wurtzite GaN, Ag at an interstitial site (Ag_i), in the lowest form on its migration path by PBEsol (remark: a rival form or path lies close; not checked against measurements) -> lowest principal value of the elastic dipole tensor for q = +1, EF = E_VBM (positive = expansive) 21.5 eV, intermediate principal component of the defect elastic dipole in charge state +1, Fermi energy at the valence-band maximum, positive for a defect that expands the host 23.0 eV, largest principal value of the elastic dipole tensor in charge state +1 with the Fermi level at the VBM (positive for lattice expansion) 25.6 eV
4H-SiC, Ag at an interstitial site (Ag_i), in its lowest form at each charge by DD-r2SCAN (remark: not checked against measurements) -> lowest principal value of the elastic dipole tensor for q = +1, EF = E_VBM (positive = expansive) 22.5 eV, intermediate principal component of the defect elastic dipole in charge state +1, Fermi energy at the valence-band maximum, positive for a defect that expands the host 29.7 eV, largest principal value of the elastic dipole tensor in charge state +1 with the Fermi level at the VBM (positive for lattice expansion) 29.7 eV
diamond cubic Si (Fd-3m), Al-B pair (Al_Si–B_Si), in its lowest form at each charge by DD-r2SCAN -> lowest principal value of the force dipole tensor at defect charge q = 0 (positive when it dilates the crystal) -14.8 eV, intermediate eigenvalue of the elastic dipole tensor in charge state 0 (positive for lattice expansion) -2.8 eV, highest principal component of the elastic dipole tensor, P_max (charge state 0, positive for expansion of the host) -2.8 eV
monoclinic HfO2 (P21/c), Ta on Hf's site, in its lowest form at each charge by DD-r2SCAN (remark: the supercell may bias an open shell's anisotropy; not checked against measurements) -> lowest principal value of the force dipole tensor at defect charge q = 0 (positive when it dilates the crystal) -4.8 eV, intermediate eigenvalue of the elastic dipole tensor in charge state 0 (positive for lattice expansion) -2.0 eV, highest principal component of the elastic dipole tensor, P_max (charge state 0, positive for expansion of the host) 0.2 eV
wurtzite AlN, Ga-vacancy pair (Ga_Al–V_Al), in the lowest form on its migration path by PBEsol (remark: a rival form or path lies close; not checked against measurements) -> lowest principal value of the elastic dipole tensor for q = -3, EF = E_VBM (positive = expansive) -11.3 eV, intermediate principal component of the defect elastic dipole in charge state -3, Fermi energy at the valence-band maximum, positive for a defect that expands the host 23.2 eV, largest principal value of the elastic dipole tensor in charge state -3 with the Fermi level at the VBM (positive for lattice expansion) 23.2 eV